First-principles data

formula & system & functional & remark & result \\
\hline
interfacial Ti replacing Sc in the CSL-matched interface of Al3Sc(111) with a two-layer graphene stack & one solute atom per 0.87 nm², matched at 3:16 surface cells, rotated by 30°, graphene strained by 1.8% and 1.8% & r2SCAN+rVV10 & not checked against measurements; an idealized interface, with no sites tried inside the graphene & free-surface segregation energy from a substitutional site in bulk Al3Sc (negative if bound), solute on the Al3Sc fracture surface -0.23 eV \\
Si substituting for Sc at the coincidence interface of Al3Sc(111) with Si-terminated 3C-SiC(111) & one solute atom per 1.16 nm², matched at 4:13 surface cells, rotated by 13.9°, SiC strained by 4.1% and 4.1% & r2SCAN & not checked against measurements; an idealized interface, with no sites tried inside the SiC; the conductor would break within itself first; includes a transfer of charge that parted faces wouldn't have & impurity segregation energy to the cleaved SiC face from substitutional solution in bulk Al3Sc (negative favours segregation) -1.59 eV \\